compound, space group, case, method, remark, result
CdZnTe2, P-4m2, point defect Te_Cd, r2SCAN+rVV10 with HSE06 band edges, -, number of unpaired electrons in the +2 charge state 0.00; number of unpaired electrons in the +1 charge state 1; number of unpaired electrons in the 0 charge state 0.00; number of unpaired electrons in the -1 charge state 1; number of unpaired electrons in the -2 charge state 0.00
LaNbO4, I41/a, point defect La_Nb, r2SCAN with HSE06 band edges, further charges may be stable, number of unpaired electrons in the 0 charge state 0.00; number of unpaired electrons in the -1 charge state 1; number of unpaired electrons in the -2 charge state 0.00
CdPtGeO5, C2/c, point defect Co_Pt, r2SCAN with HSE06 band edges, -, number of unpaired electrons in the 0 charge state 1; number of unpaired electrons in the -2 charge state 3
La3BeAlS7, P63, "point defect V_S, Wyckoff 6c, x = 0.11, y = 0.59, z = 0.28", r2SCAN with HSE06 band edges, further charges may be stable, number of unpaired electrons in the +2 charge state 0.00; number of unpaired electrons in the +1 charge state 1; number of unpaired electrons in the 0 charge state 0.00
Föppl-structure Li2O2, -, "point defect V_Li, on the 2c lattice site with fractional coordinates 1/3, 2/3, 0.25", r2SCAN with HSE06 band edges, further charges may be stable, number of unpaired electrons in the 0 charge state 1; number of unpaired electrons in the -1 charge state 0.00
AgMgAsO4, I-4, Li on Mg's site, r2SCAN with HSE06 band edges, further charges may be stable, number of unpaired electrons in the 0 charge state 1; number of unpaired electrons in the -1 charge state 0.00
Sr(SCN)2, C2/c, point defect V_N, r2SCAN with HSE06 band edges, further charges may be stable, number of unpaired electrons in the +1 charge state 0.00; number of unpaired electrons in the 0 charge state 1; number of unpaired electrons in the -2 charge state 1; number of unpaired electrons in the -3 charge state 0.00
scheelite-type BaWO4, I41/a, W vacancy, r2SCAN with HSE06 band edges, -, number of unpaired electrons in the -4 charge state 0.00; number of unpaired electrons in the -6 charge state 0.00
SrSnTeO6, P312, interstitial H, r2SCAN with HSE06 band edges, -, number of unpaired electrons in the +1 charge state 0.00; number of unpaired electrons in the 0 charge state 1; number of unpaired electrons in the -1 charge state 0.00
AgCu2NbSe4, P-42m, point defect Ti_Nb, r2SCAN+rVV10 with HSE06 band edges, -, number of unpaired electrons in the 0 charge state 1; number of unpaired electrons in the -1 charge state 0.00
Ba2LaTaO6, C2/m, point defect La_Ba, r2SCAN with HSE06 band edges, further charges may be stable, number of unpaired electrons in the +1 charge state 0.00; number of unpaired electrons in the 0 charge state 1
C18H12Lu2O14, P-1, "point defect S_O, lattice site 2i, frac. coords [0.25, 0.99, 0.61]", r2SCAN+rVV10 with HSE06 band edges, -, number of unpaired electrons in the +1 charge state 1; number of unpaired electrons in the 0 charge state 0.00
Li4SeO5, C2/c, interstitial Cu, r2SCAN with HSE06 band edges, further charges may be stable, number of unpaired electrons in the +2 charge state 1; number of unpaired electrons in the +1 charge state 0.00; number of unpaired electrons in the -1 charge state 0.00
BaIn2O4, P21/m, "point defect V_In, Wyckoff position 2e at (0.84, 0.25, 0.89)", r2SCAN with HSE06 band edges, -, number of unpaired electrons in the +3 charge state 0.00; number of unpaired electrons in the +2 charge state 1; number of unpaired electrons in the +1 charge state 2; number of unpaired electrons in the 0 charge state 1; number of unpaired electrons in the -2 charge state 1; number of unpaired electrons in the -3 charge state 0.00
KSc2F7, Cmmm, Mg on Sc's site, r2SCAN with HSE06 band edges, further charges may be stable, number of unpaired electrons in the 0 charge state 1; number of unpaired electrons in the -1 charge state 0.00
In2SnO5, Cmcm, point defect Sn_i, r2SCAN with HSE06 band edges, -, number of unpaired electrons in the +4 charge state 0.00; number of unpaired electrons in the +3 charge state 1; number of unpaired electrons in the +2 charge state 0.00
rhombohedral LaAlO3, R-3c, point defect Mg_La, r2SCAN with HSE06 band edges, -, number of unpaired electrons in the +1 charge state 0.00; number of unpaired electrons in the 0 charge state 1; number of unpaired electrons in the -1 charge state 0.00
Li3BN2, P21/c, point defect B_i, r2SCAN with HSE06 band edges, further charges may be stable, number of unpaired electrons in the +3 charge state 0.00; number of unpaired electrons in the +1 charge state 0.00; number of unpaired electrons in the 0 charge state 1; number of unpaired electrons in the -1 charge state 0.00; number of unpaired electrons in the -2 charge state 1; number of unpaired electrons in the -3 charge state 0.00
Mg4Se3S, Pmn21, "Al on Mg's site, site 2a at 0 0.83 0.48", r2SCAN+rVV10 with HSE06 band edges, further charges may be stable, number of unpaired electrons in the +1 charge state 0.00; number of unpaired electrons in the 0 charge state 1
K2NiF4-type Ba2ZrO4, -, point defect V_Ba, r2SCAN with HSE06 band edges, further charges may be stable, number of unpaired electrons in the +2 charge state 0.00; number of unpaired electrons in the -1 charge state 1; number of unpaired electrons in the -2 charge state 0.00
LaTa3O9, C2/m, "point defect N_O, 8j, frac. coords. 0.01 0.24 0.77", r2SCAN with HSE06 band edges, further charges may be stable, number of unpaired electrons in the +3 charge state 0.00; number of unpaired electrons in the +2 charge state 1; number of unpaired electrons in the 0 charge state 1; number of unpaired electrons in the -1 charge state 0.00
tetragonal BaTiO3, -, point defect Mo_Ti, r2SCAN with HSE06 band edges, "further charges may be stable; By its imaginary polar vibration the perfect crystal would distort at 0 K, and these numbers are for the undistorted form", number of unpaired electrons in the +2 charge state 0.00; number of unpaired electrons in the +1 charge state 1; number of unpaired electrons in the -1 charge state 3
anosovite-type Ta3N5, -, "point defect Cr_Ta, at (0, 0.13, 0.56), Wyckoff 8f", r2SCAN with HSE06 band edges, -, number of unpaired electrons in the +1 charge state 0.00; number of unpaired electrons in the 0 charge state 1; number of unpaired electrons in the -1 charge state 2; number of unpaired electrons in the -2 charge state 3
WO2Cl2, Pmc21, point defect H_i, r2SCAN+rVV10 with HSE06 band edges, further charges may be stable, number of unpaired electrons in the +1 charge state 0.00; number of unpaired electrons in the 0 charge state 1
Bi3In5S12, C2/m, "Mn on In's site, site 4i at 0.4 0 0.01", r2SCAN with HSE06 band edges, -, number of unpaired electrons in the +5 charge state 3
Ag2InGaS4, I-4, Sn on In's site, r2SCAN with HSE06 band edges, further charges may be stable, number of unpaired electrons in the +1 charge state 0.00; number of unpaired electrons in the 0 charge state 1
Ca3AlP3, Pnma, point defect Al_i, r2SCAN with HSE06 band edges, -, number of unpaired electrons in the +3 charge state 0.00; number of unpaired electrons in the +2 charge state 1; number of unpaired electrons in the +1 charge state 0.00
Ba3(BO3)As, P63/mmc, point defect V_O, r2SCAN with HSE06 band edges, further charges may be stable, number of unpaired electrons in the +2 charge state 0.00; number of unpaired electrons in the +1 charge state 1; number of unpaired electrons in the 0 charge state 0.00
Sr2CaP2, Ibam, O on P's site, r2SCAN+rVV10 with HSE06 band edges, -, number of unpaired electrons in the +1 charge state 0.00; number of unpaired electrons in the 0 charge state 1; number of unpaired electrons in the -1 charge state 0.00
LiCuCO3, P21/c, "point defect Cl_O, Wyckoff position 4e at (0.14, -0.0, 0.32)", r2SCAN with HSE06 band edges, -, number of unpaired electrons in the +1 charge state 0.00; number of unpaired electrons in the 0 charge state 1; number of unpaired electrons in the -1 charge state 0.00
4H-SiC, P63mc, "Zn on C's site, site 2b at 1/3 2/3 0.44", r2SCAN with HSE06 band edges, further charges may be stable, number of unpaired electrons in the +4 charge state 0.00; number of unpaired electrons in the +3 charge state 1; number of unpaired electrons in the -1 charge state 1; number of unpaired electrons in the -2 charge state 0.00
Sr4SeS3, C2/m, "point defect V_S, Wyckoff 2d, x = 0, y = 0.5, z = 0.5", r2SCAN+rVV10 with HSE06 band edges, further charges may be stable, number of unpaired electrons in the +2 charge state 0.00; number of unpaired electrons in the +1 charge state 1; number of unpaired electrons in the 0 charge state 0.00